Calculated properties

- Mg26AgSe26At (11-20) surface (R3m, rhombohedral): DFT (r2SCAN) γ_surf 0.50 J m⁻²
- Sr2Ru3O10 (P1), (-112) surface: DFT (r2SCAN) γ_surf 0.61 J m⁻²
- AlOs2Re2V3 (101) surface (I4/mmm, tetragonal): DFT (r2SCAN) γ_surf 3.44 J m⁻²
- AlCo3Sc2 (20-21) surface (P63/mmc, hexagonal): DFT (r2SCAN) γ_surf 1.99 J m⁻²
- La2FeB10 (Pbam), (001) surface: DFT (r2SCAN) γ_surf 2.40 J m⁻²
- SnGe9Si6 (110) surface (F-43m, cubic): DFT (r2SCAN) γ_surf 1.36 J m⁻²
- LiNaSb2Se4 (100) surface (Imma, orthorhombic): r2SCAN+rVV10 γ_surf 0.40 J m⁻²
- Os4ZnAl6Si (P1), (100) surface: DFT (r2SCAN) (remark: may be polar) γ_surf 2.16 J m⁻²
- Sn3Pb5La2 (001) surface (P4/mmm, tetragonal): DFT (r2SCAN) γ_surf 0.30 J m⁻²
- Cs11Be3Ge4F13 (R3), (10-11) surface: DFT (r2SCAN) γ_surf 0.18 J m⁻²
- Ca2Sr2KN2ClF2 (11-20) surface (R3m, rhombohedral): DFT (r2SCAN) γ_surf 0.81 J m⁻²
- Ge2Si5H2 (Cm), (001) surface: r2SCAN+D4 γ_surf 0.03 J m⁻²
- AlGa4BeIr6 (113) surface (P4mm, tetragonal): DFT-LDA γ_surf 1.96 J m⁻²
- Al2Pt6MnCa (001) surface (I4/mmm, tetragonal): DFT (r2SCAN) γ_surf 1.34 J m⁻²
- NbAlCa2O6 (02-21) surface (R-3, rhombohedral): DFT (r2SCAN) γ_surf 1.43 J m⁻²
- TiW2B4 (Immm), (114) surface: DFT (r2SCAN) γ_surf 2.96 J m⁻²